First-principles data

crystal; symmetry; case; functional; result
B5C2N5; Pmma, #51; (100) slab; r2SCAN; ionization energy 4.8 eV
CaGeF6; R-3, #148; -; r2SCAN; energy of formation -3.3 eV/atom
ZnGa2SiAs4; I-42m, #121; -; G0W0@r2SCAN (with r2SCAN's spin-orbit coupling added); "calculated least direct gap by G0W0 with spin-orbit coupling 1.81 eV; calculated excess of the least direct gap over the band gap by G0W0 with spin-orbit coupling 0.00 eV"
Re8Al9Ge7; P4mm, #99; -; r2SCAN; volume 14 Å³/atom